Computed values

At the PBEsol (partly with r²SCAN force constants) + T-matrix and Boltzmann transport level, interstitial Cu in β-Ga2O3 (C2/m) (charge +1, no free-carrier scattering, 1e20 defects/cm³) (remark: the same calculation in r2SCAN missed its lab check on dopants that give free carriers; the defect's scattering is probably a little low) shows a mean phonon-defect scattering rate from the force-constant change alone (1.5 THz) of 1.6 ns⁻¹, a mean phonon-defect scattering rate from the force-constant change alone (2 THz) of 6.3 ns⁻¹, a mean phonon-defect scattering rate from the force-constant change alone (3 THz) of 59 ns⁻¹, a mean phonon-defect scattering rate from the force-constant change alone (4 THz) of 67 ns⁻¹ and a mean phonon-defect scattering rate from the force-constant change alone (6 THz) of 83 ns⁻¹.

According to DFT (r2SCAN), an In atom (bonded to 6 O; 3.62 Å from the defect) at interstitial H (charge +1; as a hydroxyl; nearest metals In at 2.6 Å, In at 2.6 Å, In at 2.6 Å, In at 3.1 Å and In at 3.5 Å) in In₂O₃ in the amorphous phase (remark: not checked against measurements; a learned potential made the glass; without the cell's charged background, about 0.2 eV higher per unit of positive charge; with the core hole its sign may differ) has an initial-state In 1s binding-energy shift (relative to its element's mean in the defect-free film) of -0.06 eV and an initial-state In 1s binding-energy shift (relative to the same atom without the defect) of 0.01 eV.

According to r²SCAN+rVV10//rev-vdW-DF2, an adlayer of cymene on Ru(10-11) (1.59 nm² cell, cymene: p-cymene) (remark: not checked against measurements) has a mean adsorption energy per adsorbate (negative if bound) (0.6 per nm²) of -3.46 eV, a mean adsorption energy per adsorbate (negative if bound) (1.3 per nm²) of -3.19 eV and a mean adsorption energy per adsorbate (negative if bound) (1.9 per nm²) of -3.06 eV.

According to DFT (LDA), polar orthorhombic HfO₂ with Zr substituting for 50% of the cations (stress-free, one quasi-random Hf16Zr16O64 cell, uniform polarization reversal through the tetragonal structure) (remark: the same calculation in r2SCAN+rVV10 missed its lab check; real films switch at far lower fields) has an intrinsic coercive field from the path's steepest slope (forward) of 14.8 MV/cm and an intrinsic coercive field from the path's steepest slope (backward) of 14.8 MV/cm.

At the r²SCAN+rVV10//rev-vdW-DF2 level, the reaction SiCl2I* → SiCl2* + I* on Mo/Si-terminated tetragonal MoSi2(110) (remark: not checked against measurements) shows a reaction energy (each species adsorbed separately) of 0.04 eV.

At the DFT (LDA) level, B-doped wurtzite GaN with B on 12.5% of cation sites (stress-free, one quasi-random Ga42B6N48 cell, uniform polarization reversal through the layered hexagonal structure) shows a spontaneous polarization (half the charge switched along c) of 143.6 μC/cm².

According to r²SCAN+rVV10, the etch step (*O)2SiF2 + CH3F(g) → (*O)SiF3 + *OCH3 (CH3F breaking the Si-O back bond) on α-quartz SiO2(0001) with 9.7 F per nm² (1.44 nm² cell) (remark: this method missed its lab check on barriers) has an activation barrier (from the adsorbed state) of 2.68 eV, a transition-state energy (relative to the separated reactants) of 2.44 eV, a reverse barrier of 2.08 eV and an overall barrier (largest rise from any state to a later one) of 2.68 eV.

According to PW6B95-D3(BJ)//ωB97X-D3(BJ), the gas-phase reaction MoOF4 + Si(OH)(CH3)(OSiH3)2 → Mo(OSi(CH3)(OSiH3)2)(OH)F4 (second reactant: a molecular model of a silanol beside a methyl; surface modeled: a low-k organosilicate) (remark: not checked against measurements) has a reaction enthalpy at 298 K of -5.1 kJ/mol.

According to r²SCAN with HSE06 band edges, the point defect As(Al) in rhombohedral aluminum fluoride (in the growth that favours it most, with chemical potentials relative to the elements of 0 eV for As and -6.41 eV for Al) (remark: not checked against measurements) has a formation energy with Fermi level at valence band top (charge +1) of -1.56 eV, a formation energy with Fermi level at valence band top (charge 0) of 2.01 eV, a formation energy with Fermi level at valence band top (charge -1) of 10.77 eV and a formation energy with Fermi level in mid gap of 2.01 eV.

According to rev-vdW-DF2, BN adsorbed on Ni-terminated δ-Ni₂Si(100) (axes b < a < c) (remark: this method missed its lab check) has a formation energy (against BH3(g), NH3(g) and H2(g)) of -0.70 eV.

At the DFT (r2SCAN) level, the V_Al–N complex in ruthenium aluminide (RuAl) (Pm3̄m, #221) (N next to 1 Al and 4 Ru, one Ru atom moved from its own site to a site of Al) (remark: rough, from a coarse k-mesh) shows a relaxation volume of 8.3 Å³.

At the RPBE//r²SCAN+rVV10 level, the removal of one surface atom as H2O(g) on surface of amorphous HfO₂, initially clean, with HBr adsorbed at an areal density of 5.0 nm⁻² (1.20 nm² cell) (remark: not checked against measurements; a rebuilt layer, which a real surface needn't reach; an upper bound; one patch of a glass that a learned potential made) shows a removal energy (at the easiest site found, with any ligands taken from the surface) of 0.36 eV.